- a Si vacancy near the interface of SiO2 on the polar faces of 4H-SiC (model 3), 3.2 Å into the 4H-SiC from interface 1, the Si face, (0001), of 4H-SiC against SiO2, at a site bonded to 4 C: HSE06 (remark: one site in one model; this method missed its lab check) isotropic C-13 hyperfine coupling of the atom with the most spin (charge state -2) 62.5 MHz